First-principles data

- Mn2Ni9Sn intermetallic [P4/mmm]: r²SCAN (remark: metallic, and in good metals electrons carry most of the heat) K/μ 2.03, longitudinal sound velocity 5.83 km/s, vt 3.18 km/s, mean sound speed 3.55 km/s, θD 466 K, minimum lattice thermal conductivity 1.3 W/(m·K)
- Ca3Pd3Sn8 intermetallic [C2/m]: r²SCAN density of states at the Fermi energy including spin-orbit interaction 0.42 per eV per atom
- Y2MgCu2 intermetallic [Cmmm]: r²SCAN bulk modulus B 59 GPa
- Co2CrV3(PO4)6 [P1]: r²SCAN+U average volume of cobalt atoms by Bader partitioning 10.8 Å³, average volume of chromium atoms by Bader partitioning 7.5 Å³, average volume of vanadium atoms by Bader partitioning 7.1 Å³, average volume of phosphorus atoms by Bader partitioning 2.8 Å³, average volume of oxygen atoms by Bader partitioning 14.8 Å³
- cesium calcium chloride Cs2CaCl4 [I4/mmm]: r²SCAN + SOC spin splitting ΔEVB 0.00 meV, linear spin-splitting coefficient for holes 0.00 eV Å, conduction band spin-splitting energy 0.00 meV, k-linear conduction-band spin-splitting coefficient 0.00 eV Å
- cesium calcium cadmium chloride Cs4CaCd3Cl12 [Im-3m]: r²SCAN+rVV10 hull distance 0.0 meV/atom, crystal binding energy relative to isolated atoms 3.32 eV atom⁻¹, volumetric mass density 3.82 g/cm^3
- GaGe2Bi [I-42d]: r²SCAN+rVV10 elastic stiffness C11 84.1 GPa, elastic stiffness C12 40.6 GPa, elastic stiffness C13 40.1 GPa, elastic stiffness C33 86.4 GPa, elastic stiffness C44 39.0 GPa, elastic stiffness C66 38.9 GPa
- TiFe5 intermetallic [Cmmm]: r²SCAN EFG Vzz (Ti) 0.40 ×10²¹ V/m², EFG asymmetry parameter η at the Ti site 0.18, magnitude of e²qQ/h at the Ti site 2.38 MHz, highest NQR transition frequency for Ti 0.509 MHz
- PbBiO2F [P3m1]: r²SCAN+rVV10 n-type DOS effective mass 0.98 mₑ, Nc at 300 K 2.4e+19 cm⁻³, E_CB2 − E_CB1 2.21 eV, effective hole mass 1.5 mₑ, hole density-of-states effective mass 1.6 mₑ, Nv at 300 K 4.9e+19 cm⁻³
- Au4GaGe [P2/m]: r²SCAN Au 5d contribution to N(EF) in states per eV per Au atom 0.090, Ga 4s contribution to N(EF) in states per eV per Ga atom 0.14, Ga 4p contribution to N(EF) in states per eV per Ga atom 0.32, Ge 4s contribution to N(EF) in states per eV per Ge atom 0.062, Ge 4p contribution to N(EF) in states per eV per Ge atom 0.42
- Ba2NiH6 [Cmce]: HSE computed energy gap 2.69 eV
- ordered Rb1.5K0.5CO3 [P-3m1]: r²SCAN EFG Vzz (O) -12.3 ×10²¹ V/m², EFG asymmetry parameter η at the O site 0.94, magnitude of e²qQ/h at the O site 7.60 MHz, highest NQR transition frequency for O 2.03 MHz